| Crystal | Space group | System | Functional | Remark | Result |
|---|---|---|---|---|---|
| trigonal PtSeTe | P3m1, No. 156 | - | PET-OMAD-S (machine-learned potential) | - | enthalpy of formation -0.39 eV atom⁻¹ |
| (010) orthorhombic CGeSi4 surface | Imm2, No. 44 | 7.3 Å film | revPBE | - | density of electronic states g(E) within roughly 0.2 eV on either side of the Fermi level 0.197 states/eV per atom |
| (11-20) trigonal PdSeTe surface | P3m1, No. 156 | 5.8 Å film | DFT (PBE) | - | calculated band gap 0.00 eV |
| (10-10) trigonal CdMn3Te4 surface | P-3m1, No. 164 | 11.0 Å film | DFT (PBE) | not the ground state | density of electronic states g(E) within roughly 0.2 eV on either side of the Fermi level 0.542 states/eV per atom; spin polarization near the Fermi level 25.94 %; highest spin magnetic moment among all atomic sites 4.074 μ_B |
| In3P2As | P3m1 | (11-20) surface, 6.3 Å film | HSE06 hybrid DFT | - | E_vac − E_CBM 4.43 eV |
| orthorhombic HfSi2Zr | Pmn2_1, No. 31 | neutral vacancy on the Zr sublattice, 32-atom cell, from the pure elements | PET-MAD-S 1.6 (machine-learned potential) | - | E_f 3.77 eV |
| tetragonal Al2CaO6Sr | P4/mmm, No. 123 | neutral vacancy on the Al sublattice, 30-atom cell | DFT (PBE) | doubtful | density of electronic states g(E) within roughly 0.4 eV on either side of the Fermi level 0.378 states/eV per atom |
| SnPtS2Se2 | Pm | - | DFT-LDA | doubtful: it relaxed to a cell whose proportions differ from the given one's by over 8% | cell volume per atom 20.4 Å3/atom |
| TiSnS4 | Imma | (110) surface, 5.1 Å film | DFT (PBE) | - | surface energy per unit area 0.25 J/m2 |
| Ni2SeTe | P4mm | sheet, 1 layer | PBE+D3(BJ) | - | density of electronic states g(E) within roughly 0.2 eV on either side of the Fermi level 1.395 states/eV per atom |
| (010) monoclinic As4Ga3In surface | Cm, No. 8 | 10.4 Å film | DFT (PBEsol) | doubtful: it includes the strain energy of another functional's geometry | surface energy per unit area 0.56 J/m2 |
| AlBN2 | - | (11-20)-oriented film, about 9 Å thick ({110} on the underlying cubic axes) | HSE06@PBE | - | calculated band gap 3.82 eV |
| trigonal C5Si4Ta | P3m1, No. 156 | - | GFN1-xTB (tight binding) | doubtful: the average over energy may be far from the value at the Fermi level itself, and can even change the other way | density of electronic states g(E) within roughly 0.4 eV on either side of the Fermi level 0.209 states/eV per atom |
| rhombohedral O6SiSnZn2 | R3, No. 146 | - | DFT (PBE) | - | hole conductivity effective mass (directional harmonic mean) 2.134 m_0; energy of mixing ΔE_mix (reference states: ZnSnO3 and ZnSiO3, both in space group R-3) 36.70 meV per atom |
| orthorhombic O5SY4 | P2_12_12, No. 18 | - | DFT-LDA | - | electron effective mass m* 0.74 m_0 |
| trigonal Hg3Se5TeZn3 | P3m1, No. 156 | - | DFT-LDA | - | calculated occupied-unoccupied gap 0.000 eV |